Calculated properties

Formula  Symmetry  System  Functional  Remark  Result
wurtzite ZnS  -  +1% [0001] uniaxial strain, lateral dimensions fixed  PBE  -  average distance from each atom to its closest neighbor 2.364 Å; shortest Zn nearest-neighbour distance 2.364 Å; distance from Zn to its farthest first-shell neighbor 2.376 Å
Pb<sub>6</sub>SnSe<sub>7</sub>  R-3  constrained to the Pb<sub>6</sub>SnS<sub>7</sub> lattice  PBEsol  -  average distance from each atom to its closest neighbor 2.912 Å; average distance from the Se site to its 6 nearest neighbors 2.940 Å
VRuSi  P-62m  constrained to the MoRuSi lattice  PBE  -  average distance from each atom to its closest neighbor 2.471 Å; average distance from the V site to its 15 nearest neighbors 2.907 Å
Zr<sub>3</sub>HfO<sub>8</sub>  P-4m2  biaxially strained by +3% in the (110) plane, cell otherwise fixed  PBEsol  -  average distance from each atom to its closest neighbor 2.072 Å; shortest O nearest-neighbour distance 2.072 Å; distance from O to its farthest first-shell neighbor 2.074 Å
K<sub>2</sub>ClBr  R-3m  constrained to the Tl<sub>2</sub>ClBr lattice  PBEsol  -  average distance from each atom to its closest neighbor 3.197 Å; average distance from the K site to its 6 nearest neighbors 3.222 Å
CaCo<sub>2</sub>Ge<sub>2</sub>  I4/mmm  constrained to the YCo<sub>2</sub>Ge<sub>2</sub> lattice  PBEsol  -  average distance from each atom to its closest neighbor 2.444 Å; average distance from the Ca site to its 16 nearest neighbors 3.112 Å
ScGe2GaTe5  P3m1  on the lattice of ScGe2SbTe5  rev-vdW-DF2  -  average distance from each atom to its closest neighbor 2.878 Å; average distance from the Ga site to its 6 nearest neighbors 3.008 Å
In<sub>3</sub>Ga<sub>2</sub>As<sub>5</sub>  I-4m2  biaxially strained by -1.5% in the (100) plane, cell otherwise fixed  PBE  -  average distance from each atom to its closest neighbor 2.564 Å; shortest Ga nearest-neighbour distance 2.496 Å; distance from Ga to its farthest first-shell neighbor 2.516 Å
Co<sub>3</sub>NiSi<sub>8</sub>  C2/m  biaxially strained by +1% in the (001) plane, cell otherwise fixed  PBEsol  -  average distance from each atom to its closest neighbor 2.308 Å; shortest Si nearest-neighbour distance 2.298 Å; distance from Si to its farthest first-shell neighbor 2.348 Å
NaInBr<sub>4</sub>  P3m1  constrained to the AgInBr<sub>4</sub> lattice  PBE+D3(BJ)  -  average distance from each atom to its closest neighbor 2.870 Å; average distance from the Na site to its 6 nearest neighbors 2.917 Å
PtAgCuAl  Pmmm  +1.6% [010] uniaxial strain, lateral dimensions fixed  r2SCAN  -  average distance from each atom to its closest neighbor 2.661 Å; shortest Pt nearest-neighbour distance 2.661 Å; distance from Pt to its farthest first-shell neighbor 2.871 Å
Zr<sub>3</sub>TiSnAl<sub>3</sub>  Pm  constrained to the Zr<sub>3</sub>TiGaAl<sub>3</sub> lattice  PBE  -  average distance from each atom to its closest neighbor 2.875 Å; average distance from the Sn site to its 12 nearest neighbors 3.024 Å
Ni<sub>3</sub>Al  P4/mmm  constrained to the Cu<sub>3</sub>Al lattice  PBEsol  -  average distance from each atom to its closest neighbor 2.567 Å; average distance from the Ni site to its 12 nearest neighbors 2.571 Å
Ti<sub>2</sub>PtS<sub>3</sub>Se<sub>3</sub>  -  2D slab  PBE  -  average distance from each atom to its closest neighbor 2.461 Å; vertical height h between the lowest and highest atoms 3.329 Å; cell length a 3.558 Å; b 17.77 Å; average distance from the Ti site to its 6 nearest neighbors 2.513 Å
CrMoO<sub>6</sub>  P42<sub>1</sub>2  constrained to the WMoO<sub>6</sub> lattice  LDA  doubtful  average distance from each atom to its closest neighbor 1.748 Å; average distance from the Cr site to its 5 nearest neighbors 1.785 Å
YSc2InN4  I-4m2  on the lattice of YSc2GaN4  PBEsol  -  average distance from each atom to its closest neighbor 2.191 Å; average distance from the In site to its 6 nearest neighbors 2.306 Å
Y<sub>9</sub>Sc<sub>2</sub>InN<sub>12</sub>  C2/m  +3% [001] uniaxial strain, lateral dimensions fixed  PBE  -  average distance from each atom to its closest neighbor 2.398 Å; shortest In nearest-neighbour distance 2.441 Å; distance from In to its farthest first-shell neighbor 2.470 Å
SnCu  P4/mmm  on the lattice of AlCu  PBE  -  average distance from each atom to its closest neighbor 2.631 Å; average distance from the Sn site to its 12 nearest neighbors 2.694 Å
BaCaMg4As4  P2/m  -2.4% biaxial strain in the (001) plane, other dimensions held  PBEsol  -  average distance from each atom to its closest neighbor 2.717 Å; shortest Ba nearest-neighbour distance 3.166 Å; distance from Ba to its farthest first-shell neighbor 3.172 Å
Sn3Si7  R3m  -3% biaxial strain in the (0001) plane, other dimensions held  PBEsol  -  average distance from each atom to its closest neighbor 2.378 Å; shortest Si nearest-neighbour distance 2.298 Å; distance from Si to its farthest first-shell neighbor 2.563 Å
L12 Pt<sub>3</sub>Ag  -  biaxially strained by +1.5% in the (110) plane, cell otherwise fixed  PBEsol  -  average distance from each atom to its closest neighbor 2.786 Å; shortest Ag nearest-neighbour distance 2.786 Å; distance from Ag to its farthest first-shell neighbor 2.827 Å
TaN  P-62m  biaxially strained by +3% in the (0001) plane, cell otherwise fixed  PBEsol  -  average distance from each atom to its closest neighbor 2.116 Å; shortest N nearest-neighbour distance 2.078 Å; distance from N to its farthest first-shell neighbor 2.193 Å
GaAlBN<sub>3</sub>  P3m1  constrained to the InAlBN<sub>3</sub> lattice  PBE  -  average distance from each atom to its closest neighbor 1.810 Å; average distance from the Ga site to its 4 nearest neighbors 1.992 Å
Al3PAsSb  Cm  on the lattice of Ga3PAsSb  PBE  -  average distance from each atom to its closest neighbor 2.457 Å; average distance from the Al site to its 4 nearest neighbors 2.522 Å
KCuCl3  Pm-3m  on the lattice of KCdCl3  PBE  -  average distance from each atom to its closest neighbor 2.848 Å; average distance from the Cu site to its 6 nearest neighbors 2.630 Å
EuTiO<sub>3</sub>  Pm-3m  biaxially strained by +1.5% in the (001) plane, cell otherwise fixed  PBEsol  -  average distance from each atom to its closest neighbor 2.116 Å; shortest Eu nearest-neighbour distance 2.763 Å; distance from Eu to its farthest first-shell neighbor 2.784 Å
rock-salt TiN  Fm-3m  +1.5% biaxial strain in the (001) plane, other dimensions held  PBEsol  -  average distance from each atom to its closest neighbor 2.103 Å; shortest Ti nearest-neighbour distance 2.103 Å; distance from Ti to its farthest first-shell neighbor 2.135 Å
Au2In3Sb  R3m  -2.25% biaxial strain in the (0001) plane, other dimensions held  PBEsol  -  average distance from each atom to its closest neighbor 2.794 Å; shortest Sb nearest-neighbour distance 2.822 Å; distance from Sb to its farthest first-shell neighbor 2.837 Å
ZrCo6Ge3Si3  P-6m2  +2.4% biaxial strain in the (0001) plane, other dimensions held  r2SCAN  -  average distance from each atom to its closest neighbor 2.393 Å; shortest Ge nearest-neighbour distance 2.371 Å; distance from Ge to its farthest first-shell neighbor 2.440 Å
Cr<sub>3</sub>Hf<sub>2</sub>ZrN<sub>6</sub>  Amm2  +4.5% [010]/[100] shear strain  PBEsol  -  average distance from each atom to its closest neighbor 2.080 Å; shortest Cr nearest-neighbour distance 1.973 Å; distance from Cr to its farthest first-shell neighbor 2.219 Å
TiRuTe  F-43m  biaxially strained by +4.5% in the (111) plane, cell otherwise fixed  r2SCAN  -  average distance from each atom to its closest neighbor 2.647 Å; shortest Ru nearest-neighbour distance 2.618 Å; distance from Ru to its farthest first-shell neighbor 2.758 Å
Sn<sub>2</sub>SSe  -  2D slab, uniaxial strain ε<sub>xx</sub> = +2.4%, x ∥ shortest lattice vector  PBE  -  average distance from each atom to its closest neighbor 2.642 Å; vertical height h between the lowest and highest atoms 2.736 Å; shortest S nearest-neighbour distance 2.583 Å; distance from S to its farthest first-shell neighbor 2.583 Å; in-plane transverse strain -1.208 %